{"compound": "Mg6S5Se", "space_group": "C2/m", "method": "DFT (r2SCAN)", "formation energy [eV per atom]": -1.64}
{"compound": "cobalt zirconium nitride CoZr₄N₅", "space_group": "No. 87", "system": "spin-polarized, FM", "method": "r2SCAN+rVV10", "remark": "doubtful: it includes the strain energy of another functional's geometry", "formation energy [eV per atom]": -1.66}
{"compound": "silver gold bismuth antimonide Ag₂Au₆BiSb", "space_group": "No. 5", "method": "hybrid DFT (HSE06)", "formation energy [eV per atom]": 0.03}
{"compound": "Mn3Pt2PdNi2", "space_group": "Pmmm", "method": "DFT (LDA)", "remark": "doubtful: it includes the strain energy of another functional's geometry", "formation energy [eV per atom]": -0.04}
{"compound": "Fe₃Al₄ intermetallic", "space_group": "No. 12", "method": "DFT-PBEsol", "formation energy [eV per atom]": -0.18}
{"compound": "AlInS₂Te₂Zn", "space_group": "No. 5", "method": "DFT-PBEsol", "formation energy [eV per atom]": -0.56}
{"compound": "Y₂AuAg₃ intermetallic", "space_group": "No. 99", "method": "DFT-PBEsol", "formation energy [eV per atom]": -0.49}
{"compound": "Sb₃Se₄", "space_group": "No. 176", "method": "r2SCAN+SOC", "formation energy [eV per atom]": -0.07}
{"compound": "strontium aluminum zirconium oxide SrAl₂ZrO₆", "space_group": "No. 155", "method": "MACE-MPA-0 (machine-learned potential)", "formation energy [eV per atom]": -3.13}
{"compound": "Mg6Si2NF", "space_group": "Fm-3m", "method": "DFT-PBEsol", "formation energy [eV per atom]": -0.67}
{"compound": "La₂Cu₂Cd intermetallic", "space_group": "No. 71", "method": "SCAN+rVV10", "remark": "doubtful: it includes the strain energy of another functional's geometry", "formation energy [eV per atom]": -0.27}
{"compound": "C₃Si₄Sn₃", "space_group": "No. 160", "method": "SCAN+rVV10", "remark": "doubtful: it includes the strain energy of another functional's geometry", "formation energy [eV per atom]": 0.63}
{"compound": "barium platinum mercury nitride Ba₂PtHgN", "space_group": "No. 123", "method": "DFT (r2SCAN)", "formation energy [eV per atom]": -0.66}
{"compound": "Cs2Cu2SnTe4", "space_group": "C222", "method": "DFT (r2SCAN)", "formation energy [eV per atom]": -0.58}
{"compound": "yttrium nickel carbide YNi₂C₂", "space_group": "No. 70", "method": "DFT-PBEsol", "formation energy [eV per atom]": -0.07}
{"compound": "Mg₄Pt₃In intermetallic", "space_group": "No. 123", "method": "SCAN+rVV10", "remark": "doubtful: it includes the strain energy of another functional's geometry", "formation energy [eV per atom]": -0.83}
{"compound": "carbon diselenide (CSe₂)", "space_group": "No. 60", "method": "rVV10", "formation energy [eV per atom]": 0.67}
{"compound": "triiron boride (Fe₃B)", "space_group": "No. 121", "method": "DFT (r2SCAN)", "remark": "doubtful: it includes the strain energy of another functional's geometry", "formation energy [eV per atom]": -0.10}
{"compound": "NiIrPt4Al8", "space_group": "P2/m", "method": "hybrid DFT (HSE06)", "formation energy [eV per atom]": -1.09}
{"compound": "PdNi₆Sn₄ intermetallic", "space_group": "No. 156", "method": "GAM", "remark": "doubtful: it includes the strain energy of another functional's geometry", "formation energy [eV per atom]": -0.25}
{"compound": "FLuTe", "space_group": "No. 63", "method": "vdW-DF", "remark": "doubtful: it includes the strain energy of another functional's geometry", "formation energy [eV per atom]": -2.62}
{"compound": "BaSrTl2I6", "space_group": "R3", "method": "PBEsol+D3", "remark": "doubtful: it relaxed to a cell whose proportions differ from the given one's by over 8%", "formation energy [eV per atom]": -1.54}
{"compound": "Pt₆Cu₃AlIn₂ intermetallic", "space_group": "No. 12", "method": "BEEF-vdW", "remark": "doubtful: it includes the strain energy of another functional's geometry", "formation energy [eV per atom]": -0.42}
{"compound": "La4SnSe3", "space_group": "I4/mmm", "method": "rSCAN", "remark": "doubtful: it includes the strain energy of another functional's geometry", "formation energy [eV per atom]": -1.94}